Computed values

formula	space group	case	functional	remark	result
MnZnS$_{2}$	Cm	-	PBE	-	calculated band gap 1.23 eV
CrF$_{2}$	P2$_{1}$/c	+2.25% uniaxial strain along [100]	PBE	doubtful	hole mass (harmonic mean over directions) 6.284 m_e
Ge2SbAlS5	-	two-dimensional structure, +1.6% biaxial strain in its plane	PBE	doubtful	electron affinity 4.21 eV
CdCsI$_{2}$Br	Fmmm	-	LDA	-	electron effective mass 0.39 m_e